Calculated properties

[DFT-r2SCAN] calcium titanium oxide (Ca2Ti3O8) (C2/m, No. 12): computed minimum direct band gap = 3.43 eV